Calculated properties

Crystal & Case & Functional & Remark & Shortest Si-Co bond distance [Å] & Longest Si–Co bond length [Å] & Internuclear distance of the silicon-silicon bond [Å] & Surface–adsorbate Si–P bond length [Å] \\
\hline
CoSi$_2$(111) without adsorbates, its outer trilayer consisting of one Co plane between two Si planes & surface Si atom (bonded to 4 Co and 2 Si, and to P of the adsorbate; 1.5 Å below the adsorbate-free surface's top heavy atom) beside reacted PCl3 (split into P (on Co and Si), 2 × Cl (on Si) and Cl (on Co and Si)), surface coverage 0.91 nm⁻² & r2SCAN+rVV10 & other products may be lower & 2.18 & 2.32 & 2.51 & 2.49 \\